First-principles data

## the gas-phase ligand exchange WOF4 + AlH3 → WH(O)F3 + AlH2F
PBE0-D3(BJ)//ωB97X-D3(BJ) results
remark: not checked against measurements
enthalpy of the singlet transition state for step 2 of 2 relative to the separated reactants at 298 K: -90.1 kJ mol⁻¹

## gas-phase protolysis Pt(MeCp)(CH3)3 + HI → Pt(MeCp)(CH3)2I + CH4
ωB97M-V//ωB97X-D3(BJ) results
remark: this method missed its lab check on activation energies
enthalpy of the singlet transition state for step 1 of 2 relative to the separated reactants at 298 K: 83.6 kJ mol⁻¹

## homogeneous gas reaction RhCl(CO)2 + H → Rh(CO)2 + HCl (abstraction by H)
CCSD(T)//ωB97X-D3(BJ) results
remark: the same calculation in ωB97M-V missed its lab check on activation energies; the saddle lies below the separated products; part of the path wasn't followed, so the barrier may be higher; its basis overbinds saddles with such heavy atoms, so the barrier is probably too low
transition-state enthalpy at 298 K (relative to the separated reactants, doublet path): -112.5 kJ/mol

## the gas-phase ligand exchange WCl6 + BH3 → WHCl5 + BH2Cl
PBE0-D3(BJ)//ωB97X-D3(BJ) (ωB97X-V for some structures) results
remark: not checked against measurements; one step's saddle wasn't found in DFT
enthalpy of the singlet transition state for step 1 of 2 relative to the separated reactants at 298 K: 9.8 kJ mol⁻¹

## homogeneous gas-phase silylation step Rh(CH2CHCH2)(CO)2 + SiH4 → Rh(SiH3)(CO)2 + CH3CHCH2
CCSD(T)//ωB97X-D3(BJ) results
remark: not checked against measurements; its basis overbinds saddles with such heavy atoms, so the barrier is probably too low
enthalpy of the singlet transition state for step 2 of 2 relative to the separated reactants at 298 K: 44.8 kJ mol⁻¹

## gas-phase reaction Al(CH3CH(CH3)O)(CH3)2 + SiH(OSiH3)3 → Al(Si(OSiH3)3)(CH3)2 + CH3CH(CH3)OH, second reactant: a molecular model of a hydride; surface modeled: silica
PBE0-D3(BJ)//ωB97X-D3(BJ) results
remark: not checked against measurements; another of the model's groups binds in the highest saddle, which may lie too low
enthalpy of the singlet transition state for step 2 of 2 relative to the separated reactants at 298 K: 98.3 kJ mol⁻¹

## gas-phase protolysis CoCp2 + HI → CoCpI + CpH
PBE0-D3(BJ)//ωB97X-D3(BJ) results
remark: the same calculation in ωB97M-V missed its lab check on activation energies
transition-state enthalpy at 298 K (relative to the separated reactants, doublet path, step 2 of 2): 48.4 kJ/mol

## gas-phase oxidative addition RhCp + Si2H6 → Rh(SiH3)2Cp
r2SCAN-D4//ωB97X-D3(BJ) results
remark: the same calculation in ωB97M-V missed its lab check on activation energies
enthalpy of the activated complex at 298 K relative to the separated-reactant asymptote (triplet route, elementary step 2 of 2): -177.1 kJ mol⁻¹

## CuCl + AlH(CH3)2 → CuH + Al(CH3)2Cl (gas-phase ligand exchange)
PBE0-D3(BJ)//ωB97X-D3(BJ) results
remark: not checked against measurements
enthalpy of the singlet transition state for step 1 of 2 relative to the separated reactants at 298 K: -133.6 kJ mol⁻¹

## BBr3 + AlH3 → BHBr2 + AlH2Br (gas-phase ligand exchange)
ωB97M-V//ωB97X-D3(BJ) results
remark: not checked against measurements
enthalpy of the singlet transition state for step 2 of 2 relative to the separated reactants at 298 K: -111.1 kJ mol⁻¹

## Rh(CH2CHCH2)(CO)2 + H2 → RhH2(CH2CHCH2)(CO)2 (gas phase, oxidative addition)
PW6B95-D3(BJ)//ωB97X-D3(BJ) results
remark: the same calculation in ωB97M-V missed its lab check on activation energies
enthalpy of the singlet transition state for step 2 of 2 relative to the separated reactants at 298 K: 59.5 kJ mol⁻¹

## gas-phase ligand exchange Cu(iPr-amd) + AlH(CH3)2 → CuH + Al(iPr-amd)(CH3)2, iPr-amd: N,N'-diisopropylacetamidinate
PBE0-D3(BJ)//ωB97X-D3(BJ) results
remark: not checked against measurements
enthalpy of the singlet transition state for step 2 of 2 relative to the separated reactants at 298 K: -232.5 kJ mol⁻¹